HSE06 run on Sc9Hf2Zr [Immm], -0.75% uniaxial strain along [010] finished: volume = 24.3 Å³ per atom
HSE06 run on CaLa2Pd3 [P4/mmm] finished: density of states within about 0.4 eV of the Fermi level = 0.494 states/eV per atom
LDA (VWN) run on RbMgCsF₄ [I4mm, tetragonal] finished: computed smallest direct gap = 6.129 eV
PBEsol run on ZrTaC [C2/m, monoclinic] (remark: without LO-TO splitting) finished: top optical phonon = 652 cm⁻¹
PET-OMat-S (machine-learned potential) run on SrCaZnBi₂ [Cmc2₁, orthorhombic] finished: shear modulus (Hill average) = 19.57 GPa, Young's modulus (Hill average) = 48.76 GPa, highest zone-centre vibration of the computed cell = 210.3 cm⁻¹, Poisson's ratio (Hill average) = 0.246, longitudinal speed of sound in a polycrystal = 3.029 km/s, transverse speed of sound in a polycrystal = 1.758 km/s
PBEsol+SOC run on FePtRhGe [F-43m] finished: density of states within about 0.2 eV of the Fermi level = 1.295 states/eV per atom, largest spin moment on one atom = 2.873 μB, largest orbital moment on one atom, in size = 0.059 μB
Stillinger-Weber (force field) run on CdHg₄Se₅ [I4̄, tetragonal] finished: lowest optical phonon at the zone centre (negative if imaginary) = 62.88 cm⁻¹
r2SCAN run on NbAl [Fd3̄m, cubic] finished: computed band gap = 0.00 eV
optPBE-vdW run on HfPb₂GeO₈ [Cmm2, orthorhombic] finished: energy of formation = -1.84 eV per atom
HSE06 run on PbCdSnS₃ [P3m1, trigonal], under biaxial strain of -1.5% in the (0001) plane finished: lattice constant a = 4.011 Å, lattice constant c = 10.08 Å, density = 6.322 g/cm³, mean distance to the nearest neighbour = 2.825 Å, shortest distance from S to its first shell of neighbours = 2.738 Å, longest distance from S to its first shell of neighbours = 2.967 Å
r2SCAN run on Mn₃FeRh₂ [P4/mmm, tetragonal] finished: density of states within about 0.2 eV of the Fermi level = 1.011 states/eV per atom, spin polarisation near the Fermi level = 8.85 %, largest spin moment on one atom = 3.787 μB
HSEsol run on Ru₂Co₃ [C2/m, monoclinic] finished: density of states within about 0.4 eV of the Fermi level = 0.506 states/eV per atom, spin polarisation near the Fermi level = -9.41 %, largest spin moment on one atom = 2.092 μB
PET-MAD-S 1.6 (machine-learned potential) run on InGaAl₃N₅ [R3m, rhombohedral] finished: lowest optical phonon at the zone centre (negative if imaginary) = 75.79 cm⁻¹
PBEsol run on K₄Pt₂Se₃S [C2, monoclinic] finished: bulk modulus = 33 GPa
evGW0@PBEsol run on BaWS₄ [I4₁/a, tetragonal] finished: computed smallest direct gap = 3.093 eV
BLYP+D3(BJ) run on CaBi₂O₆ [P3̄1m, trigonal] (remark: doubtful: it relaxed to a cell whose proportions differ from the given one's by over 8%) finished: volume = 15.3 Å³ per atom
PBEsol run on WTi5 [C2/m] finished: volume = 16.3 Å³ per atom
CHGNet 0.3.0 (machine-learned potential) run on CdHg₃Te₄ [I4̄2m, tetragonal], at 3 gigapascals (remark: without LO-TO splitting) finished: top optical phonon = 126 cm⁻¹
optB88-vdW run on Cs₂Cd₂SSe₂ [C2/m, monoclinic] finished: mean electron mass = 0.23 electron masses
PBEsol run on ZnSc2Zr [P4/mmm] finished: resistivity at 300 K = 67.8 μΩ cm
LDA run on In3Te4 [R-3m], -1% biaxial strain in the (0001) plane finished: computed band gap = 0.00 eV
MACE-MPA-0 (machine-learned potential) run on Ga₄PAs₂Sb [R3m, rhombohedral] finished: bulk modulus = 59 GPa
BEEF-vdW run on Li₂InBiTe₄ [P2/m, monoclinic] finished: volume = 29.4 Å³ per atom
WC run on BaSrCrTaO₆ [F4̄3m, cubic] (remark: not the ground state; doubtful: it includes the strain energy of another functional's geometry) finished: energy of formation = -2.86 eV per atom